Simulation summary

trigonal ordered Sn₀.₂₅Si₀.₇₅ (space group P-3m1), at 1.5 GPa; r²SCAN; lowest optical phonon frequency at Γ (imaginary shown as negative) 49.94 1/cm; orientation-averaged phonon thermal conductivity at 300 K 52.91 W/mK; lattice thermal conductivity κ⊥ (normal to c) at 300 K 61.61 W/mK; c-axis lattice thermal conductivity at 300 K 35.53 W/mK; directionally averaged lattice thermal conductivity at 300 K without isotope scattering 59.66 W/mK
tetragonal SrMgSb (space group I4/mmm); r²SCAN; lowest optical phonon frequency at Γ (imaginary shown as negative) 64.86 1/cm